First-principles data

According to r²SCAN+U, Ni3Sb4O6F6 (I-43m) has a theoretical density of 5.45 g/cm³ and a formation energy ΔEcp relative to the most competing phases of -19 meV/atom. In experiments on it, the density is 5.501 g/cm³ (cubic, X-ray density).

According to r2SCAN, KNaNbOF5 (P4/nmm) has a theoretical density of 2.96 g/cm³, a formation energy ΔEcp relative to the most competing phases of 9 meV/atom and an energy of cohesion of 4.97 eV per atom.

According to r2SCAN, SrNi5P2 (C2/m) has a theoretical density of 6.60 g/cm³, a formation energy ΔEcp relative to the most competing phases of 70 meV/atom, an energy of cohesion of 4.53 eV per atom and a DOS at EF of 0.71 per eV per atom.

According to r2SCAN, BaCu2Ge (R-3m) has a theoretical density of 6.36 g/cm³, a formation energy ΔEcp relative to the most competing phases of 75 meV/atom, an energy of cohesion of 3.71 eV per atom and a DOS at EF of 0.39 per eV per atom.

At the r2SCAN level, Ti6SnSb (Pm-3) shows a theoretical density of 6.06 g/cm³, a formation energy ΔEcp relative to the most competing phases of 4 meV/atom, an energy of cohesion of 4.63 eV per atom and a DOS at EF of 1.01 per eV per atom.

At the r2SCAN level, Sr2Sn3O8 (P63mc) shows a theoretical density of 5.43 g/cm³, a formation energy ΔEcp relative to the most competing phases of 126 meV/atom and an energy of cohesion of 4.99 eV per atom.

According to r2SCAN, Na2Ba3Pd (Cmmm) has a theoretical density of 3.27 g/cm³, a formation energy ΔEcp relative to the most competing phases of 27 meV/atom, an energy of cohesion of 2.29 eV per atom and a DOS at EF of 0.62 per eV per atom.

According to r2SCAN, HgTi3N2 (P63/mmc) has a theoretical density of 8.17 g/cm³, a formation energy ΔEcp relative to the most competing phases of 17 meV/atom, an energy of cohesion of 5.41 eV per atom and a DOS at EF of 0.26 per eV per atom.

At the r2SCAN level, FeB-type TiSi (Pnma) shows a theoretical density of 4.28 g/cm³, a formation energy ΔEcp relative to the most competing phases of -45 meV/atom, an energy of cohesion of 5.47 eV per atom and a DOS at EF of 0.24 per eV per atom. Measurements on it find a density of 4.34 g/cm³ (orthorhombic, printed as specific gravity).

According to r²SCAN+rVV10, Al4CO4 (Cmc21) has a theoretical density of 2.76 g/cm³, a formation energy ΔEcp relative to the most competing phases of 26 meV/atom and an energy of cohesion of 6.31 eV per atom.

According to r2SCAN, eta-AuSn4 (Ccce) has a theoretical density of 8.76 g/cm³, a formation energy ΔEcp relative to the most competing phases of 85 meV/atom, an energy of cohesion of 3.27 eV per atom and a DOS at EF of 0.43 per eV per atom. Experiment gives AuSn4 (Aea2) a density of 8.931 g/cm³ (297.8 K, specific gravity of alloy at this composition).

According to r2SCAN, Sc3Pd4 (R-3) has a theoretical density of 7.63 g/cm³, a formation energy ΔEcp relative to the most competing phases of -5 meV/atom, an energy of cohesion of 4.99 eV per atom and a DOS at EF of 0.48 per eV per atom.

According to r2SCAN, BaMg2Ag3 (Cmcm) has a theoretical density of 5.62 g/cm³, a formation energy ΔEcp relative to the most competing phases of 24 meV/atom, an energy of cohesion of 2.56 eV per atom and a DOS at EF of 0.49 per eV per atom.

According to r2SCAN, BaGeS3 (P21/c) has a theoretical density of 3.71 g/cm³, a formation energy ΔEcp relative to the most competing phases of -5 meV/atom and an energy of cohesion of 4.29 eV per atom. Experimentally, BaGeS3 (orthorhombic) has a density of 3.83 g/cm³ (calculated from X-ray cell).

According to r2SCAN, Fe3ZnC (R-3m) has a theoretical density of 7.18 g/cm³, a formation energy ΔEcp relative to the most competing phases of 97 meV/atom, an energy of cohesion of 4.53 eV per atom and a DOS at EF of 0.34 per eV per atom.

At the r2SCAN level, Ca2RhPtP2 (Pmc21) shows a theoretical density of 6.94 g/cm³, a formation energy ΔEcp relative to the most competing phases of 166 meV/atom, an energy of cohesion of 4.73 eV per atom and a DOS at EF of 0.54 per eV per atom.

At the r2SCAN level, Nd5Co21B4 (P6/mmm) shows a theoretical density of 8.49 g/cm³, a formation energy ΔEcp relative to the most competing phases of 70 meV/atom and a DOS at EF of 0.75 per eV per atom.

At the r2SCAN level, Hf2Al (I4/mcm) shows a theoretical density of 10.50 g/cm³, a formation energy ΔEcp relative to the most competing phases of 37 meV/atom, an energy of cohesion of 5.75 eV per atom and a DOS at EF of 0.87 per eV per atom. When it is measured, the density is 10.283 g/cm³ (X-ray).

According to r2SCAN, Sc5SiSe5 (Cm) has a theoretical density of 4.42 g/cm³, a formation energy ΔEcp relative to the most competing phases of 39 meV/atom, an energy of cohesion of 5.12 eV per atom and a DOS at EF of 0.26 per eV per atom.

According to r2SCAN, Fe4CoGa (P4/mmm) has a theoretical density of 8.17 g/cm³, a formation energy ΔEcp relative to the most competing phases of 80 meV/atom, an energy of cohesion of 4.45 eV per atom and a DOS at EF of 0.54 per eV per atom.

According to r²SCAN+rVV10, PdPtTe (P4/nmm) has a theoretical density of 12.68 g/cm³, a formation energy ΔEcp relative to the most competing phases of 205 meV/atom, an energy of cohesion of 4.41 eV per atom and a DOS at EF of 0.67 per eV per atom.

At the r²SCAN+rVV10 level, Mn2Pd6Cu (P42/mnm) shows a theoretical density of 10.48 g/cm³, a formation energy ΔEcp relative to the most competing phases of 3 meV/atom, an energy of cohesion of 4.53 eV per atom and a DOS at EF of 0.33 per eV per atom.

At the r²SCAN+U level, HfVO4 (P2/c) shows a theoretical density of 7.90 g/cm³ and a formation energy ΔEcp relative to the most competing phases of 13 meV/atom.

According to r2SCAN, MnPdO4 (P2/m) has a theoretical density of 6.36 g/cm³ and an energy of cohesion of 4.32 eV per atom.